* tetragonal Ca2GeSiN4 (I-4, #82): HSE06 formation enthalpy -1.0 eV/atom